Calculated properties

In4Se5S (Imma), Cu_i defect
functional: r²SCAN+rVV10
ΔV_rel(Cu_i): -5.9 Å3
change in the cell's net magnetic moment due to a single copper interstitial: 0.00 μB

In18WN20 (Pmn2_1), Cu_i defect
functional: r2SCAN
ΔV_rel(Cu_i): -0.1 Å3
change in the cell's net magnetic moment due to a single copper interstitial: 0.00 μB

Pb3Ge2O10 (C2/m), Cu_i defect
functional: r2SCAN
ΔV_rel(Cu_i): 22.5 Å3
change in the cell's net magnetic moment due to a single copper interstitial: 0.98 μB

HgCd7Te8 (F-43m), Cu_i defect
functional: r²SCAN+rVV10
ΔV_rel(Cu_i): 14.1 Å3
change in the cell's net magnetic moment due to a single copper interstitial: 0.00 μB

Al3CrVSiO12 (P-1), Cu_i defect
functional: r2SCAN
ΔV_rel(Cu_i): 1.2 Å3
change in the cell's net magnetic moment due to a single copper interstitial: 2.66 μB

Cd14SnSe16 (Pma2), Cu_i defect
functional: r²SCAN+rVV10
ΔV_rel(Cu_i): 13.9 Å3
change in the cell's net magnetic moment due to a single copper interstitial: 0.00 μB